atomic H adsorbed on Ru(0001) precovered with 1.3 cymene per nm², 1.59 nm² cell, cymene: p-cymene
functional: RPBE//rev-vdW-DF2
remark: the same calculation in rev-vdW-DF2 missed its lab check on clean surfaces
formation energy (against H2(g)): -0.47 eV